Simulation summary

Crystal, Symmetry, System, Method, Remark, Result
intermediate in the aqueous oxidation of the Si-Si bond of SiHF2-SiH3 (a cluster model of silicon) by H2O2 with HCl, -, "3 further explicit waters, etchant at 1 mol/L, its parts already together, multistep oxidation; at this point: adduct", B3LYP-D4/C-PCM, -, d(Si–Si) for the bond to the leaving group 2.362 Å; internuclear separation R(Si–O) of the new bond 1.865 Å; angle θ between the newly formed bond and the bond to the leaving group (LG) 87 deg
F-43m AlP host with germanium incorporated at 1.56% of the phosphorus lattice positions (3.8×10²⁰ cm⁻³), -, "periodic array of neutral dopants, at the undoped r2SCAN lattice, site symmetry 3m, no spin-orbit coupling", TASK on r2SCAN geometries, "not checked against measurements; another form is close in energy, and other methods may prefer it; the valence band edge is ill-defined", "calculated second-lowest minority-spin in-gap impurity band, mean energy above the VBM 0.81 eV; calculated onset of the second-lowest minority-spin impurity band within the bandgap above E_VBM 0.70 eV; calculated maximum energy of the second-lowest minority-spin in-gap impurity band above the VBM 0.94 eV; electron occupancy of the next-to-lowest minority-spin impurity band in the gap 0.0 %; Ge share of the second-lowest minority-spin impurity band in the gap 40 %; projected weight on the germanium dopant's neighbours of the second-lowest minority-spin impurity band in the band gap 16 %"
cubic Y2O3, Ia-3, "Sb on Y's site, in its lowest form at each charge", HSE, its two charges lie on unlike sites or axes; not checked against measurements, "(0/-2) charge transition level above the VBM at -1.5% hydrostatic volume change 4.582 eV; (0/-2) charge transition level above the VBM at +1.5% hydrostatic volume change 4.415 eV; Ev-referenced 0/-2 charge-state transition energy at -2% biaxial strain in the (001) plane, most favourable orientation 4.566 eV; Ev-referenced 0/-2 charge-state transition energy at +2% biaxial strain in the (001) plane, most favourable orientation 4.309 eV; (0/-2) charge transition level above the VBM at -1% strain under uniaxial stress along [110], most favorable defect orientation 4.501 eV; (0/-2) charge transition level above the VBM at +1% strain under uniaxial stress along [110], most favorable defect orientation 4.460 eV"
PtAl2 intermetallic, Fm-3m, "fluorite-type structure, in shear on (111) along [1-10], other stresses relaxed", r²SCAN, past the first instability in r2SCAN, Al–Al distance for the most elongated Al–Al neighbor pair under 10.5% shear strain 3.249 Å; Al–Al distance for the most elongated Al–Al neighbor pair under 11.4% shear strain 3.284 Å; Al–Al distance for the most elongated Al–Al neighbor pair under 12.2% shear strain 3.322 Å; Al–Al distance for the most elongated Al–Al neighbor pair under 14% shear strain 3.406 Å
reaction Zr(C2H5)CpCl2* → Zr(C2H4)CpCl2* + H* on Al-terminated D023-ZrAl3(110), -, -, harmonic transition-state theory on optB88-vdW//rev-vdW-DF2, "the same calculation in rev-vdW-DF2 missed its lab check on barriers; the barrier may be too low, as DFT didn't follow the whole path; the barrier may be far too high, as the path may not begin at the reactant's lowest pose", "log10 of the reverse rate coefficient in s⁻¹ per surface site at 300 °C, for unit coverages of the reacting species 4.9"
Ga2S3 analogue of monolayer α-In2Se3, -, "at -1% biaxial strain, in a form with both metals fourfold, on the polar form's lattice", r²SCAN, not checked against measurements, total energy minus that of the polar structure 94.99 meV per 5-atom cell
alpha-Ge, -, "substitutional Hg impurity, at the measured lattice, charge -1, spin 1/2, about Cs symmetry, nucleus: Ge with 3 Ge at 2.42 to 2.43 Å and 1 Hg at 2.50 Å, 4.13 Å from the atom with the most spin", PBEsol on HSE06 geometries, probably depends on the cell's size; sensitive to the k-mesh, net unpaired spin inside the atomic Voronoi polyhedron 0.007 electrons
BAs (F-43m) with Cd on 1.56% of the B sites (5.7×10²⁰ cm⁻³), -, "periodic array of neutral dopants, at the undoped r2SCAN lattice, no spin-orbit coupling", r²SCAN, not checked against measurements; its carriers are neither clearly free nor bound; the valence band edge is ill-defined, calculated mean energy of the in-gap impurity band above the valence band maximum 0.07 eV; calculated E_min − E_VBM for the impurity band in the gap -0.08 eV; calculated upper edge of the in-gap impurity band relative to the VBM 0.28 eV; fractional occupation of the impurity band in the band gap 64 %; degree of localisation on Cd of the impurity band in the gap 11 %; total projected weight of the in-gap impurity states on Cd's neighbors 23 %
amorphous phase of In2O3, -, "reaction In-O + NH3 → In-NH2 + H-O of one molecule with one In-O bond, at one 2.21 Å bond picked for a low transition state, with the attacked In bonded to 5 O, and the leaving O to 4 In at angles of 86°, 94° and 146° to the bond", r2SCAN on r2SCAN+rVV10 geometries, "barely checked against measurements; a learned potential made the glass; other bonds change too; probably about 0.2 eV too low, to judge by coupled cluster on molecules; the search is unsure in glasses with a metal; counted from a lower form of the glass", ΔE‡ (relative to the separated gas molecule and glass) 1.03 eV
bare Cu(110), -, "ordered monolayer of the phosphonic acid C8H19O3P (R-PO(OH)2 → RPO3H* + ½ H2, R = octyl), 4.46 molecules per nm², 2 per cell", BEEF-vdW on rev-vdW-DF2 geometries, not checked against measurements, work function of the bare surface 4.65 eV
HF-induced splitting of Si(GeH3)(OH)2-GeH3 (SiGe model cluster) at its Si–Ge bond under aqueous conditions, -, "1 further explicit water, etchant at 1 mol/L, associative path", ωB97M-V/C-PCM//B3LYP-D4, this method missed its lab check; ωB97M-V's barriers for Ge and SiGe are far above those from measured etch rates, maximum Gibbs energy rise from the reactants or any minimum to a later transition state at 25 °C 85.1 kJ mol⁻¹; lg(k/s⁻¹) per bond from Eyring theory at 25 °C and c(etchant) = 1 mol/L -2.1
hydroxylated monoclinic ZrO2(-111) with 4.5 bridging OH/nm², -, "reaction O-H* + AlMe2Cl → O-AlMeCl* + CH4 (first ligand exchange), 1.33 nm² cell", rev-vdW-DF2//r2SCAN+rVV10, r2SCAN+rVV10 missed its lab check on barriers; a lower path may exist, energy barrier measured from the adsorbed state 0.75 eV
[Ru(C2H8N2)(OH)(H2O)3]+ (solvent: water), -, "octahedral, singlet, ligand bound by 2 amine N; ligand, in any protonation state: ethylenediamine", B3LYP-D4/C-PCM with no outer waters, -, highest ν_harm 3823 cm^-1
monoclinic HfO2, -, "pair made of Sr incorporated on the Hf sublattice and Ta incorporated on the Hf sublattice, charge 0, spin 1/2, about C1 symmetry, nucleus: O with 2 Hf at 2.03 to 2.09 Å, 1 O at 2.08 Å and 1 Sr at 2.37 Å, with the most spin", r2SCAN on HSE06 geometries, -, electric quadrupole interaction constant eQV_zz/h of O-17 -8.14 MHz; net unpaired spin inside the atomic Voronoi polyhedron 0.520 electrons
(101) face of alpha-cristobalite SiO2 carrying 4.9 hydroxyls per square nanometre as single silanols, -, "surface O atom (bonded to H and Si, and to Al of the adsorbate; 0.1 Å below the adsorbate-free surface's top heavy atom) beside the adsorbed product of the step O-H* + O-AlCl2* → (O)2AlCl* + HCl (earlier: AlCl3 monomer binds at O-H and loses Cl as HCl), coverage 0.61 per nm²", PBEsol ΔSCF on r2SCAN+rVV10 geometries, "its lab check passed, but had no case like this; the product may have lower forms", "O 1s BE (vs. E_vac of the adsorbate-free surface, one-point calibration to experiment) 540.41 eV; O 1s CLS relative to the substrate component 2.47 eV"
"Pca2_1 HfO2:(Gd,Si) with 12.5% Gd and 6.25% Si on the cation sublattice and 3.12% charge-compensating V_O on the O sublattice", -, "stress-free, one quasi-random Hf26Gd4Si2O62 cell, uniform polarization reversal with oxygen crossing the cation planes, through Pbcm", GGA-PBEsol, the same calculation in r2SCAN+rVV10 missed its lab check; the polar phase is strongly distorted; real films switch at far lower fields, "Ec (intrinsic, max. path slope, forward) 21.1 MV/cm; intrinsic coercive field from the maximum slope of the switching path, backward 29.1 MV/cm"
CaO in the rock-salt structure with Sr occupying 1 of the 16 Ca sites in the cell, -, "stress-free, space group Im-3m, pseudocubic axes a ≤ b ≤ c, single domain at 0 K and fixed strain", GGA-PBEsol, not checked against measurements, c-axis relative permittivity between −1 and +1 MV/cm 16.5; induced polarization along c at 1 MV/cm 1.37 μC/cm²; stored energy density ∫E dP from 0 to 1 MV/cm along c 0.69 J/cm³
reaction Mo(CH2CHCH2)Cp(CO)2* → MoCp(CO)2* + CH2CHCH2* on Mo(110) precovered with 4.6 O per nm², -, 1.75 nm² cell, harmonic transition-state theory on RPBE//rev-vdW-DF2, "may be too fast, as any rise to the separated fragments isn't counted", log10 of the forward rate coefficient in s⁻¹ at 200 °C 8.2; log10 of the forward rate coefficient in s⁻¹ at 300 °C 9.0; log10 of the forward rate coefficient in s⁻¹ at 400 °C 9.6
F-43m InSb host with tellurium incorporated at 3.12% of the antimony lattice positions (4.5×10²⁰ cm⁻³), -, "periodic array of neutral dopants, at the undoped r2SCAN+rVV10 lattice, no spin-orbit coupling", HSE06 on r2SCAN geometries, this method missed its lab check, "calculated shift in band-gap energy when the undoped host is given as many electrons, balanced by a uniform positive background charge -0.012 eV"
the reaction W(C6H6)2(g) + 2 SiHCl3(g) + 2 H2(g) → WSi2(s) + 2 C6H6(g) + 6 HCl(g), -, -, CCSD(T) with measured sublimation enthalpies and rev-vdW-DF2's formation energy of the solid, -, heat of reaction at 298 K (ΔH) 1.03 eV
zero-bias junction of FE Hf0.5Zr0.5O2(001) (Pca2_1) with Ti-terminated TiN(111) on both sides, -, "8 cation planes thick, ordered alloy, rock-salt TiN strained to fit the film, abrupt single-domain model, polarization counted from cubic fluorite, with 1 O removed for each outermost cation at its top interface, polarized toward the top interface", RPBE on r2SCAN+rVV10 geometries, "not checked against measurements; a band edge is near the Fermi level in r2SCAN+rVV10, so carriers may spill into the film; electrons in the film probably pin an interface's barrier; the reference film became distorted at an interface", n-type Schottky barrier shift at the top interface with respect to the stoichiometric case -0.22 eV
the gas-phase protolysis RhF6 + HCOOH → Rh(HCOO)F5 + HF, -, -, CCSD(T)//ωB97X-D3(BJ), "the same calculation in ωB97M-V missed its lab check on transition metals' reaction enthalpies; a species has a lower, rearranged form", enthalpy of reaction at 298 K -64.5 kJ mol⁻¹
β-ZrF4(100), -, "ligand transfer F* + HCOOH → HCOO* + HF, which hands HCOO to a top Zr atom (originally bonded to 6 F), 1.54 nm² cell", r2SCAN+rVV10, this method missed its lab check on barriers; the product has a lower form; the saddle may be that of another motion, "max_(i<j) (Ej − Ei) along the reaction path, including desorption 2.14 eV"
gaseous ZrCl3Br, -, name: bromotrichlorozirconium, G0W0@ωB97X-D3(BJ)//ωB97X-D3(BJ), not checked against measurements, "vertical ionization energy from occupied level 7 (counted from the HOMO, degenerate levels as one) 24.9 eV; vertical ionization energy from occupied level 8 (counted from the HOMO, degenerate levels as one) 39.0 eV"
CH2CNH on the (111) surface of platinum, -, -, detailed balance with unit sticking on rev-vdW-DF2, this method missed its lab check on binding energies, log10(k_des/s⁻¹) at 200 °C -2.0; log10(k_des/s⁻¹) at 300 °C 1.6; log10(k_des/s⁻¹) at 400 °C 4.0
"0.781 at.% Ti-substituted Ge (Fd-3m, impurity density 3.4×10²⁰ cm⁻³)", -, "periodic array of neutral dopants, at the undoped r2SCAN lattice, no spin-orbit coupling, conduction band edge taken at L", r²SCAN, not checked against measurements, "energy of the lowest split conduction-band-edge level in the doped crystal relative to the undoped edge 0.020 eV; spectral weight of the lowest level of the split conduction band edge 72 %; ΔEC on doping, 2nd-lowest sublevel of the split edge 0.125 eV; spectral weight (split conduction band edge, 2nd-lowest level) 16 %"
amorphous In-Ga-Zn-O (In:Ga:Zn = 5:1:3), -, "Zn atom (bonded to 4 O; 3.49 Å from the defect) at an O vacancy holding one H (charge +1; as H on metal; the missing O was bonded to 1 In, 1 Ga and 1 Zn; nearest metals Ga at 1.7 Å, Zn at 1.8 Å, In at 2.3 Å, Zn at 3.4 Å and In at 3.5 Å)", LAK on r2SCAN geometries, such values missed their lab check; a learned potential made the glass, nuclear quadrupole coupling constant C_Q of ⁶⁷Zn -22.9 MHz
"initially bare NiSi(010) surface (Pnma, shortest axis b) at an adsorbed S coverage of 14.2 nm⁻²", -, 1.13 nm² cell, r2SCAN+rVV10, "a rebuilt layer, which a real surface needn't reach; the starting surface has a lower form", "Q_Bader (mean, before modification) of surface Si that ends up bonded to 1 added S 0.29 e; mean Bader charge of surface Si bonded to 1 added S, after modification 0.97 e; mean back-bond length before the modification step for surface silicon that takes up 1 added S (only bonds to nickel and silicon that remain intact) 2.365 Å; average intact back-bond distance to Ni and Si on the modified surface, for surface Si coordinated by 1 added S 2.305 Å"
a Si vacancy near the interface of Si3N4 on Si(001), -, "1.2 Å into the Si from interface 1, at a site bonded to 2 N + 2 Si", TASK, one site in one model; one charge is only metastable; the defect moves or rebonds away from this site; includes a wider rearrangement of the stack; its rebonding leaves an atom further out short of a bond; the same calculation in HSE06 missed its lab check, defect level (-1/-2) above EV of silicon 1.36 eV
antiparallel bilayer of GaSe-type InS sliding from AbbA BaaB to AbbA CbbC stacking, -, "sites lettered from the bottom, anions in capitals", rev-vdW-DF2, not checked against measurements; this method probably binds layers somewhat too strongly, interlayer binding energy (in AbbA CbbC stacking) 15.90 meV/Å²; barrier to slide out of AbbA CbbC stacking 20.63 meV per unit cell; sliding barrier per area (out of AbbA CbbC stacking) 1.582 meV/Å²; activation energy for interlayer sliding from AbbA BaaB stacking 17.50 meV per unit cell
indium gallium zinc oxide (InGaZnO4), P2/m, "pair made of Sn incorporated on the Ga sublattice and a Zn vacancy defect, with its cations ordered, net spin 1 μB at charge 0 and 0 μB at charge -1", HISS + one-dimensional multiphonon theory with HSE06 coupling, "one charge is never the lowest (negative U); such values missed their lab check badly, and real capture can be far faster", "direct multiphonon electron capture cross-section at room temperature, charge state 0 8.2e-19 cm²"
"Sr,W-codoped polar orthorhombic Hf0.5Zr0.5O2 (Pca2₁) with 3.12% Sr and 3.12% W on the cation sites", -, "stress-free, one quasi-random Hf15Zr15SrWO64 cell", HSE06 on r2SCAN+rVV10 geometries, not checked against measurements, calculated Eg (counting any defect levels) 3.90 eV